Computed values

## Na6MgTi3Si2O8(PO4)4 (P1)
r2SCAN meta-GGA results
volume: 12.0 Å³ per atom

## Cu16Mo7O32Te (I222)
r2SCANh results
volume: 14.6 Å³ per atom

## AgAlSiSe4 (I-4)
r2SCAN+rVV10 results
volume: 24.3 Å³ per atom

## ZnBiSb (zinc bismuth antimonide) (I4/mmm), spin polarization neglected
r2SCAN+rVV10 results
volume: 28.8 Å³ per atom

## defect chalcopyrite Al2HgTe4
r2SCAN meta-GGA results
volume: 33.0 Å³ per atom

## Ag16Ge7Hg8O32Pt (P1)
r2SCAN meta-GGA results
volume: 14.7 Å³ per atom

## Fe3GaSi2 (iron gallium silicide) (P6/mmm)
r2SCAN meta-GGA results
volume: 13.5 Å³ per atom

## Sc7Ru2Te2 (Imm2)
r2SCAN+rVV10 results
volume: 21.7 Å³ per atom

## NaNb2Te4 (sodium niobium telluride) (P3m1)
optB86b-vdW results
volume: 27.0 Å³ per atom

## ZrVZn (I4/mmm)
r2SCAN+rVV10 results
volume: 17.3 Å³ per atom

## In4Sn3O12 (P-1)
r2SCAN+rVV10 results
volume: 12.1 Å³ per atom

## BBr5Y4 (C2/m)
r2SCAN+rVV10 results
volume: 26.8 Å³ per atom